Simulation summary

compound  case  functional  remark  lowest segregation energy relative to the same kind of site in bulk Al3Sc (negative if bound) [eV]
interstitial fluorine in the Σ5 (210)[001] symmetrical tilt boundary of L1_2-ordered Al3Sc  0.89 solutes per nm² of boundary  PBEsol  not checked against measurements  -1.13